[r²SCAN+rVV10] dicobalt hexacarbonyl tert-butylacetylene adsorbed on amorphous HfO2 with 6.7 OH per nm², molecular adsorption, coverage 0.42 nm⁻² (remark: one small patch, and a learned potential made the glass): shortest bond from adsorbate O to surface Hf = 2.71 Å, shortest hydrogen bond (O-H···O, from the surface's H to the acceptor) = 2.16 Å, largest change in Co-C bond length on adsorption = -0.014 Å, largest change in Co-Co bond length on adsorption = 0.012 Å